With LAK on r²SCAN geometries, we obtain for an O atom (bonded to 2 In, 1 Ga and 1 Zn; to 3 In and 1 Zn without the defect; 3.80 Å from the defect) at an O vacancy holding one H (charge -1; as H on metal; the missing O was bonded to 3 In and 1 Zn; nearest metals Zn at 1.5 Å, Zn at 1.7 Å, Zn at 1.8 Å, Zn at 2.4 Å and Zn at 3.2 Å) in amorphous InGaZnO4 (remark: such values missed their lab check; a learned potential made the glass; metals trap two of the electrons, and in HSE06 such forms are almost never as stable as charge +1; includes a lasting rearrangement of the glass) a ¹⁷O C_Q of 2.23 MHz.